crystal, space group, system, method, remark, result, lab value
monoclinic AuAsTe, "P2_1/c, monoclinic", -, LDA, -, density of states within about 0.4 eV of the Fermi level 0.281 states/eV per atom, -
tetragonal SrZn2InGa, "I4mm, tetragonal", "(100) slab, thickness t = 6.6 Å", LDA, doubtful, density of states within about 0.2 eV of the Fermi level 0.497 states/eV per atom, -
tetragonal Mn4CoPd2Ni, "I4/mmm, tetragonal", -, WC, -, net magnetic moment 2.25 μB/atom, -
monoclinic MgSiPAs, "Cc, monoclinic", "(010) slab, thickness t = 12.4 Å", LDA, -, ionization energy 5.44 eV, -
monoclinic Hf2TaS4Se2, "C2/m, monoclinic", "ultrathin sheet, number of layers: 1", LDA, -, work function 5.45 eV, -
tetragonal TaTi2Nb12, "I4/m, tetragonal", -, PBEsol, -, elastic constant C33 251.3 GPa; elastic constant C44 25.07 GPa; highest zone-centre vibration of the computed cell 198.8 cm⁻¹; energy of mixing from TiNb4 and TaNb4 in the I4/m structure 1.388 meV/atom; Poisson's ratio (Hill average) 0.408; longitudinal speed of sound in a polycrystal 4.967 km/s, -
monoclinic HfVS2Se2, "C2/m, monoclinic", -, MACE-MPA-0 (machine-learned potential), doubtful: it includes the strain energy of another functional's geometry, formation energy -1.09 eV/atom, -
orthorhombic Sc4As3Se, "Cmmm, orthorhombic", "neutral vacant As site (Va(As)) (site 1 of 2), 32-atom simulation cell", r2SCAN, -, density of states within about 0.4 eV of the Fermi level 0.324 states/eV per atom, -
KMgAuSe2, P2/c, "neutral Mg-on-Au antisite, 30-atom cell, from the pure elements", optPBE-vdW, doubtful: it includes the strain energy of another functional's geometry, formation energy -0.48 eV, -
rhombohedral SrCrF6, "R-3m, rhombohedral", "(11-20) slab, thickness t = 3.6 Å", vdW-DF2, doubtful: it includes the strain energy of another functional's geometry, surface energy 0.37 J/m2, -
Ga6N2P3As, P3m1, "Se substituting for As, 1 in 4", r2SCAN, -, lattice constant a 3.681 Å; lattice constant c 18.06 Å; mean distance from the doped site to its 4 nearest neighbours 2.472 Å; change in volume per atom 0.643 %, -
trigonal InAl5N6, "P3m1, trigonal", "neutral vacant N site (Va(N)) (site 6 of 6), 48-atom simulation cell", PBEsol, -, mean outward shift of the defect site's first shell of neighbours -0.026 Å; largest shift of a host atom 0.355 Å, -
orthorhombic Mg3MnN3, "Cmcm, orthorhombic", "P incorporated on the N sublattice (P(N)) (6-fold site), 1-in-12 replacement", MVS, doubtful, net spin moment of the cell 0.500 μB; largest spin moment on one atom 2.358 μB, -
Co5PdNi6, Cmmm, -, PET-OMat-S (machine-learned potential), -, volume 11.2 Å³/atom, -
orthorhombic SrAu2SnSe4, "I222, orthorhombic", "(010) slab, thickness t = 7.9 Å", HSE06, -, computed band gap 2.07 eV, -
BaAgF6, C2/m, "(010) surface, 11.5 Å film", r2SCAN+D3(BJ), -, surface energy 0.31 J/m2, -
orthorhombic HfCoAs, "Pnma, orthorhombic", "(100) slab, thickness t = 9.6 Å", r2SCAN, -, surface energy 2.15 J/m2, -
Sc6SbAs3S2, P-1, "Y substituting for Sc (next to 3 As, 2 S and 1 Sb), 1 in 18", r2SCAN, -, density of states within about 0.4 eV of the Fermi level 0.324 states/eV per atom, -
tetragonal Ir2Pt, "I4/mmm, tetragonal", "Pd incorporated on the Pt sublattice (Pd(Pt)), 1-in-9 replacement", r2SCAN+rVV10, -, substitution energy 0.11 eV, -
antiperovskite Mn4N, Pm-3m, -, r2SCAN, -, density of states within about 0.4 eV of the Fermi level 0.785 states/eV per atom; spin polarisation near the Fermi level -49.32 %; largest spin moment on one atom 3.959 μB, "ordered moment = 3.85 μB (perovskite type, for Mn, Mn(e) site, antiparallel to Mn(f))"
orthorhombic FeZn2, "Cmcm, orthorhombic", "(001) slab, thickness t = 10.5 Å", HSE06, -, density of states within about 0.2 eV of the Fermi level 0.330 states/eV per atom; largest spin moment on one atom 3.282 μB, -
monoclinic MgTl2Cl4, "C2/m, monoclinic", "O incorporated on the Cl sublattice (O(Cl)) (2-fold site), 8.33% O substitution", HSE06, -, computed widest gap near the Fermi level 2.356 eV; computed gap between filled and empty levels 1.347 eV; net spin moment of the cell 1 μB; largest spin moment on one atom 0.273 μB, -
orthorhombic Cu2GeSe3, "Imm2, orthorhombic", -, r2SCAN+SOC, -, density of states within about 0.4 eV of the Fermi level 0.171 states/eV per atom, -
monoclinic InGa4NAs4, "Cm, monoclinic", "(010) slab, thickness t = 7.8 Å", HISS+SOC, doubtful: it includes the strain energy of another functional's geometry, surface energy 0.52 J/m2, -